Simulation summary

At the r²SCAN level, 3C-SiC covered by AlN (remark: a learned potential made the glass; this method failed its lab check) shows an insulator density of 2.978 g/cm³ and an insulator's optical permittivity of 4.407.

According to r²SCAN, rhombohedral Ta2Mn3Ir in R-3m, #166 has a field gradient Vzz (Ir) of -7.01 ×10²¹ V/m², a field gradient's asymmetry (Ir) of 0.11, a quadrupole coupling size (Ir) of 138 MHz and a highest NQR line (Ir) of 69.3 MHz.

At the r²SCAN+rVV10 with HSE06 band edges level, BiOF (001) [P4/nmm] on top of HfSe3 (001) [P21/m] (remark: this method missed its lab check) shows a conduction offset (film less substrate) of 1.69 eV.

According to r²SCAN+rVV10, K3NpSb3Se8 in R-3m has a calculated band gap of 1.04 eV.

At the r²SCAN with spin–orbit coupling level, tetragonal zinc tetraphosphide in P41212, #92 (remark: The undoped crystal's own electrons and holes change the coefficient by 10 μV/K or more up to 10¹⁸ per cm³ at 900 K, and the second set's often at heavier doping and lower temperature too. Those values hang on the gap, and on giving electrons and holes the same relaxation time. r2SCAN usually makes a gap too narrow. HSE06 gives these bands a gap of 1.55 eV) shows a undoped Seebeck coefficient (a, 600 K) of 3 μV/K.

At the r²SCAN+rVV10 level, cinnabar (HgS) in P3221 shows a rms displacement along one axis at 0 K (Hg) of 0.042 Å and a rms displacement along one axis at 0 K (S) of 0.056 Å.

At the r²SCAN+rVV10 with HSE06 band edges level, Bi2O2Se (103) [I4/mmm] on top of LiTa3O8 (11-1) [C2/c] shows a conduction offset (film less substrate) of -2.25 eV.

According to r²SCAN, monoclinic Sr2La6Cu3IrO16 in C2/m, #12 has a sizes of spin moments (with spin-orbit coupling, Ir) of 0.35 μB and a net spin moment (with spin-orbit coupling) of 1.67 μB per formula unit.

At the r²SCAN with HSE06 band edges level, interstitial Zn in Zn4BeS5 in I-4m2 (remark: further charges may be stable) shows a zero phonon line (hole capture at charge 0) of 2.52 eV, a relaxation energy (hole capture at charge 0) of 1.02 eV, a mean phonon energy (hole capture at charge 0) of 35 meV, a classical barrier to nonradiative capture (hole capture at charge 0) of 0.55 eV, an emission peak if radiative (hole capture at charge 0) of 1.50 eV and an emission width at 300 K (hole capture at charge 0) of 0.58 eV.

At the r²SCAN level, the 193Ir Mössbauer spectrum of monoclinic Ba4IrAg2 in C2/m, #12 shows a quadrupole splitting (Ir) of -1.24 mm/s, a field gradient Vzz (Ir) of -7.57 ×10²¹ V/m² and a field gradient's asymmetry (Ir) of 0.61.

At the r²SCAN level, rhombohedral TiV2MoO6 in R3, #146 shows a fastest magnon speed of 7.3 km/s.

According to r²SCAN, the 193Ir Mössbauer spectrum of monoclinic Zr2IrGe2 in C2/m, #12 has a quadrupole splitting (Ir) of 2.28 mm/s, a field gradient Vzz (Ir) of 13.8 ×10²¹ V/m² and a field gradient's asymmetry (Ir) of 0.67.

At the r²SCAN with spin–orbit coupling level, cubic In3CrF6 in Fm-3m, #225 shows a magnetic anisotropy constant of -0.014 MJ/m³ and a magnetic anisotropy energy of -0.016 meV per magnetic atom.

At the r²SCAN with spin–orbit coupling level, monoclinic Fe13Co2 in C2/m, #12 shows a magnetic anisotropy constant of 0.11 MJ/m³, a magnetic anisotropy energy of 0.0081 meV per magnetic atom, a magnetic anisotropy field of 0.11 T, a magnetic hardness parameter of 0.15 and a bound on the energy product of 215 kJ/m³.

According to r²SCAN with spin–orbit coupling, tetragonal Ti5FeNi4 in P4/mmm, #123 has a magnetic anisotropy constant of -0.052 MJ/m³ and a magnetic anisotropy energy of -0.014 meV per magnetic atom.

At the r²SCAN with HSE06 band edges level, V on Mo's site in Ag6Mo10O33 in P-1 (site 2i at 0.18 -0.0 0.68, in equilibrium with the phases into which the crystal would decompose) (remark: further charges may be stable) shows a formation energy with Fermi level in mid gap of 0.67 eV.

At the r²SCAN level, the 193Ir Mössbauer spectrum of orthorhombic IrPtZn6 in Fmmm, #69 shows a quadrupole splitting (Ir) of 2.31 mm/s, a field gradient Vzz (Ir) of 13.5 ×10²¹ V/m² and a field gradient's asymmetry (Ir) of 0.84.

At the r²SCAN+rVV10 level, triclinic GaSe2 in P1, #1 shows a rms displacement along one axis at 0 K (Ga) of 0.046 Å and a rms displacement along one axis at 0 K (Se) of 0.046 Å.

At the r²SCAN with spin–orbit coupling level, orthorhombic ScCoRu in Imma, #74 shows a magnetic anisotropy constant of 0.18 MJ/m³ and a magnetic anisotropy energy of 0.049 meV per magnetic atom.

At the r²SCAN+rVV10 with HSE06 band edges level, the 2D heterostructure PbFI/Bi2Te3 shows an electron barrier from the lower sheet into the upper of 0.908 eV.

According to HSE06 with spin–orbit coupling, holes in SrBi6O4(PO4)4 in P-1 (remark: The holes are so heavy that they may hop rather than move in bands, which the calculation assumes) has a highest power factor over relaxation time (900 K) of 15 ×10¹⁰ W/(m K² s).

At the HSE06 with spin–orbit coupling level, holes in hexagonal sodium bismuthide in P63/mmc, #194 shows a Seebeck coefficient at 300 K (doping 1e+18 per cm³) of 7 μV/K and a Seebeck coefficient at 300 K (doping 1e+19 per cm³) of 139 μV/K.

According to r²SCAN+rVV10, monoclinic Ba6IrS2I3 in C2/m, #12 has a calculated band gap of 0.12 eV.

At the r²SCAN level, orthorhombic Ba2SrZn2 in Cmmm, #65 shows a states at the Fermi level of 0.73 per eV per atom.